According to r2SCAN on HSE06 geometries, the fluorine-vacancy pair (F_O–Vac_Mg) in periclase (MgO) (charge 0, spin 1/2, about C4v symmetry, nucleus: Mg with 6 O at 2.04 to 2.15 Å, 2.15 Å from the atom with the most spin, mean of 4 alike) (remark: HSE06, which gave the structure, may spread the hole too far) has an e²qQ/h for ²⁵Mg of 2.28 MHz and an atomic spin population (Voronoi partitioning) of -0.005 electrons.